DFT results

a-InGaZnO4 at a low density of 4.75 g/cm³, O atom (neighbours Zn at 1.85 Å (which has 3 O), Zn at 1.91 Å (4 O), In at 2.17 Å (5 O); 2.7 Å from the defect) with the most spin in its sphere at interstitial H (charge 0; as H on metal; nearest metals Zn at 1.7 Å, Ga at 2.0 Å, Zn at 3.3 Å, Zn at 3.7 Å and In at 3.7 Å) / HSE06 on r2SCAN geometries (remark: a learned potential made the glass; the structure isn't a minimum in HSE06; this form is never the stable one in HSE06) / s-channel spin population in the atom's projector augmented-wave sphere: 0.006 electrons / α minus β p-electron population in the atom's PAW sphere: 0.254 electrons